{"formula": "Ge3Si3N8", "sg": "Pm", "case": "Al substituting for Ge (site 2 of 3), 1 in 6", "xc": "PBEsol", "substitution energy [eV]": -0.9}
{"formula": "rutile SnO2", "sg": "P42/mnm", "case": "N substituting for O, 1 in 32", "xc": "r2SCAN+D3(BJ)-ATM", "substitution energy [eV]": 4.6}
{"formula": "YSc3AlN5", "sg": "Cm, #8", "case": "manganese-on-scandium substitution (site 3 of 3), 1/9 substitution", "xc": "r2SCAN", "substitution energy [eV]": 3.5}
{"formula": "Mg3Zn5O8", "sg": "P3m1", "case": "La substituting for Mg (site 1 of 3), 1 in 9", "xc": "vdW-DF-cx", "remark": "doubtful: it includes the strain energy of another functional's geometry", "substitution energy [eV]": 0.1}
{"formula": "Zn2SnGeO6", "sg": "R3, #146", "case": "gallium-on-germanium substitution, 1/4 substitution", "xc": "PBEsol", "substitution energy [eV]": 1.3}
{"formula": "NiFeSb", "sg": "R3m, #160", "case": "silver-on-nickel substitution, 1/8 substitution", "xc": "PET-OMat-S (machine-learned potential)", "remark": "doubtful", "substitution energy [eV]": 1.7}
{"formula": "Cr3TaCN3", "sg": "P3m1, #156", "case": "silicon-on-carbon substitution, 1/4 substitution", "xc": "MACE-MPA-0 (machine-learned potential)", "substitution energy [eV]": 1.5}
{"formula": "HfZr3O8", "sg": "P-4m2", "case": "Nb substituting for Zr (site 2 of 2), 1 in 12", "xc": "PBEsol", "substitution energy [eV]": 3.4}
{"formula": "WMoSe2S2", "sg": "P3m1", "case": "Br substituting for Se (next to 3 W), 1 in 8", "xc": "PBE+D3(BJ)", "substitution energy [eV]": 1.3}
{"formula": "IGZO", "sg": "R3m, #160", "case": "titanium-on-gallium substitution, 1/4 substitution", "xc": "PBE", "substitution energy [eV]": -2.4}
{"formula": "GeSi2", "sg": "P-3m1, #164", "case": "carbon-on-germanium substitution, 1/8 substitution", "xc": "PBE", "substitution energy [eV]": 1.7}
{"formula": "cubic magnesium germanide", "case": "antimony-on-germanium substitution, 1/8 substitution", "xc": "MACE-MPA-0 (machine-learned potential)", "substitution energy [eV]": 0.0}
{"formula": "InAlPSb", "sg": "Pmm2, #25", "case": "germanium-on-phosphorus substitution, 1/8 substitution", "xc": "r2SCAN+D3(BJ)", "remark": "doubtful: it includes the strain energy of another functional's geometry", "substitution energy [eV]": 1.3}
{"formula": "InAlN2", "sg": "I-42d, #122", "case": "germanium-on-indium substitution, 1 in every 8, with +1.2% equibiaxial strain parallel to (001) in the ordered crystal's frame", "xc": "MACE-MPA-0 (machine-learned potential)", "substitution energy [eV]": -0.1}
{"formula": "In2AlP2As", "sg": "P3m1", "case": "Si substituting for P (next to 3 Al and 1 In), 1 in 8", "xc": "PBE", "remark": "doubtful", "substitution energy [eV]": 1.8}
{"formula": "MgYAg", "sg": "P31m, #157", "case": "zirconium-on-yttrium substitution, 1/9 substitution", "xc": "vdW-DF2", "remark": "doubtful: it includes the strain energy of another functional's geometry", "substitution energy [eV]": 1.1}
{"formula": "Zn2Al5", "sg": "C2/m, #12", "case": "indium-on-zinc substitution, +1.5% (001) biaxial strain ({311} of the parent cubic lattice), 1 out of 10 replaced", "xc": "PBE", "remark": "doubtful", "substitution energy [eV]": 0.4}
{"formula": "TiNbB2", "sg": "Amm2, #38", "case": "zirconium-on-niobium substitution, 1/7 substitution", "xc": "r2SCAN", "substitution energy [eV]": 0.6}
{"formula": "half-Heusler YNiBi", "case": "selenium-on-bismuth substitution, 1/8 substitution", "xc": "vdW-DF-cx", "remark": "doubtful: it includes the strain energy of another functional's geometry", "substitution energy [eV]": -0.1}
{"formula": "Ge5HfN8", "sg": "Pm, #6", "case": "carbon-on-nitrogen substitution (site 1 of 8), 1/16 substitution", "xc": "r2SCAN", "remark": "doubtful: it includes the strain energy of another functional's geometry", "substitution energy [eV]": 2.4}
{"formula": "CdI2-type magnesium bromide", "case": "tellurium-on-bromine substitution, -0.5% biaxial strain in the (0001) plane, 1/18 doping", "xc": "r2SCAN+D3(BJ)", "remark": "doubtful: it includes the strain energy of another functional's geometry", "substitution energy [eV]": 3.5}
{"formula": "CdHg3Se2Te2", "sg": "Cmm2, #35", "case": "antimony-on-tellurium substitution, 1/8 substitution", "xc": "LDA", "remark": "doubtful: it includes the strain energy of another functional's geometry", "substitution energy [eV]": 0.8}
{"formula": "HfNbAl6", "sg": "C2/m, #12", "case": "iron-on-aluminum substitution (next to 8 Al, 3 Hf and 1 Nb), 1/18 substitution", "xc": "r2SCAN", "remark": "doubtful: it includes the strain energy of another functional's geometry", "substitution energy [eV]": 1.1}
{"formula": "germanium(IV) nitride", "sg": "I-43d, #220", "case": "oxygen-on-nitrogen substitution, 1/16 substitution", "xc": "PBE+D3(BJ)", "remark": "doubtful: it includes the strain energy of another functional's geometry", "substitution energy [eV]": -0.5}
{"formula": "Si2CGe", "sg": "P3m1, #156", "case": "boron-on-carbon substitution, 1/9 substitution", "xc": "vdW-DF-cx", "remark": "doubtful: it includes the strain energy of another functional's geometry", "substitution energy [eV]": -1.5}
{"formula": "Ge2SiC", "sg": "P-4m2", "case": "Sb substituting for Ge, 1 in 16", "xc": "PBEsol", "substitution energy [eV]": 1.1}
{"formula": "tungsten carbide", "sg": "Immm, #71", "case": "germanium-on-carbon substitution, -1.5% biaxial strain in the (110) plane, 1/16 doping", "xc": "PBEsol", "substitution energy [eV]": 3.7}
{"formula": "Ga2SeS", "sg": "R3m, #160", "case": "chlorine-on-sulfur substitution (site 1 of 2), 1/8 substitution", "xc": "LDA", "remark": "doubtful: it includes the strain energy of another functional's geometry", "substitution energy [eV]": 0.9}
{"formula": "In2Ga2SSe3", "sg": "P3m1, #156", "case": "germanium-on-gallium substitution (next to 1 In and 3 Se), 1 in every 8, with +1% equibiaxial strain parallel to (0001) in the ordered crystal's frame", "xc": "PBE+D3(BJ)", "substitution energy [eV]": 1.3}
{"formula": "MgZn4Te5", "sg": "Cm, #8", "case": "bromine-on-tellurium substitution (site 5 of 5), 1/15 substitution", "xc": "SevenNet-0 (machine-learned potential)", "substitution energy [eV]": -0.4}
{"formula": "Be3ZnO4", "sg": "Amm2, #38", "case": "chlorine-on-oxygen substitution (next to 4 Be), 1/16 substitution", "xc": "SevenNet-0 (machine-learned potential)", "substitution energy [eV]": 3.7}
{"formula": "sudburyite (PdSb)", "sg": "P63/mmc", "case": "Cd substituting for Sb, 1 in 16", "xc": "PET-OMAD-S (machine-learned potential)", "substitution energy [eV]": 0.2}